## interstitial H near the interface of nitrided SiO2 on 4H-SiC(11-20), 3.8 Å into the 4H-SiC from interface 2, bonded to 1 C + 1 Si at charge +1, bonded to 3 Si at charge -1
HISS results
remark: one site in one model; shallow levels aren't counted
favoured charge state with the Fermi energy at the 4H-SiC VBM: 1 e
most stable charge state when E_F lies at the CBM of 4H-SiC: -1 e